Computed values

Calculations on tetragonal WPtCd (P4/nmm, no. 129) (-3% (001) biaxial strain) with SG4 yield a cell volume per atom of 16.0 Å³/atom.